First-principles data

crystal & space group & case & functional & result \\
\hline
AlB2-type YB2 & No. 191 & (10-11) face, outermost layer B, subsurface Y & r2SCAN meta-GGA & specific surface energy 1.80 J/m^2 \\
Ag5(PO4)Se & No. 129 & point defect F_Se, under the most favorable growth conditions for the defect & r2SCAN with HSE06 band edges & energy of defect formation with the Fermi level at the gap centre 1.25 eV \\